crystal	symmetry	case	method	E_vac − E_CBM [eV]
ordered Ga₀.₅Al₀.₅P₀.₅Sb₀.₅(11-20) slab	P3m1, no. 156	8.2 Å thin film	HSE06+D3(BJ)	3.59